Computed values

Q: What does LAK on r2SCAN geometries give for a Ga atom (bonded to 5 O at 1.86 to 2.05 Å) in amorphous In-Ga oxide (In:Ga = 1:2) (defect-free, quenched sample 5) (remark: such values missed their lab check; a learned potential made the glass)?
A: The ⁷¹Ga quadrupolar coupling constant C_Q is -20.0 MHz.

Task: estimate the r2SCAN meta-GGA result for a Ga atom (bonded to 4 O; to 5 O without the defect; 3.94 Å from the defect) at an O vacancy with one H 2.1 Å away (charge -1; as H on metal; the missing O was bonded to 3 Ga; the metals nearest to the vacant site are Ga at 1.5 Å, Ga at 1.7 Å, Ga at 2.5 Å, Ga at 3.5 Å and Zn at 3.5 Å) in a-Ga-Zn-O (cation ratio Ga:Zn = 5:1) (remark: such values missed their lab check; a learned potential made the glass; metals trap two of the electrons).
Answer: ⁷¹Ga quadrupolar coupling constant C_Q 13.5 MHz and quadrupolar asymmetry parameter η_Q 0.66

Task: estimate the r2SCAN with semicore states result for a Ga atom (bonded to 4 O at 1.79 to 1.99 Å) in amorphous Ga-Zn oxide (Ga:Zn = 2:1) (defect-free, quenched sample 3) (remark: such values missed their lab check; a learned potential made the glass; the sign means little, as η is near 1).
Answer: ⁷¹Ga quadrupolar coupling constant C_Q 22.1 MHz

Q: What does r2SCAN meta-GGA give for a Ga atom (bonded to 6 O; 2.61 Å from the defect) at interstitial H (charge -1; as a hydroxyl; nearest metals Ga at 2.5 Å, Ga at 2.6 Å, Ga at 2.9 Å, Ga at 3.2 Å and Ga at 3.2 Å) in amorphous Ga2O3 (remark: such values missed their lab check; a learned potential made the glass; it may ionize in a larger cell; metals trap two of the electrons)?
A: The ⁷¹Ga quadrupolar coupling constant C_Q is -10.3 MHz and the quadrupolar asymmetry parameter η_Q is 0.57.

Task: estimate the LAK on r2SCAN geometries result for a Ga atom (bonded to 5 O at 1.90 to 1.96 Å) in amorphous In-Ga oxide (In:Ga = 1:5) (defect-free, quenched sample 8) (remark: such values missed their lab check; a learned potential made the glass).
Answer: ⁷¹Ga quadrupolar coupling constant C_Q 14.7 MHz

Q: What does LAK on r2SCAN geometries give for a Ga atom (bonded to 5 O at 1.89 to 1.99 Å) in amorphous 1:4:1 indium-gallium-zinc oxide (quenched structure 3, no defects) (remark: such values missed their lab check; a learned potential made the glass)?
A: The ⁷¹Ga quadrupolar coupling constant C_Q is 24.6 MHz.

Q: What does r2SCAN meta-GGA give for a Ga atom (bonded to 4 O; 3.05 Å from the defect) at interstitial H (charge -1; as H on metal; nearest metals Zn at 1.7 Å, Zn at 1.8 Å, Ga at 3.0 Å, Ga at 3.1 Å and Ga at 3.1 Å) in a-Ga-Zn-O (cation ratio Ga:Zn = 1:1) (remark: such values missed their lab check; a learned potential made the glass; usually not the lowest form at this charge)?
A: The ⁷¹Ga quadrupolar coupling constant C_Q is 14.5 MHz and the quadrupolar asymmetry parameter η_Q is 0.83.